{"formula": "O vacancy in the near-interface region of amorphous Al2O3 on (001)-oriented bixbyite In2O3", "case": "z = 1.1 Å into a-Al2O3 (z = 0 at interface 2), bonding neighbors: 3 Al, 1 In", "xc": "HSE06", "remark": "one site in one model; one charge is only metastable; a nearby site is lower; a lower state of another sort isn't counted; not converged with the cell's size; a charge may be bound only by the small cell; a lower structure may be missing; this method missed its lab check; includes rebonding", "vertical level above valence band of bixbyite In2O3 (charge +1 to +2) [eV]": 2.36, "E_relax after vertical transition (+1 → +2) [eV]": 1.95, "configuration-coordinate difference ΔQ between the +2 and +1 charge states [amu^½ Å]": 14.4}